Crystal; Symmetry; Method; Remark; Enthalpy of mixing ΔH_mix from the Imm2 end members Pb4SnS3Se2 and Pb4SnS3Te2 [meV per atom]
Pb4SnS3TeSe; Imm2, orthorhombic; r2SCAN; doubtful: the cell and its end members may not have kept one structure; 0.451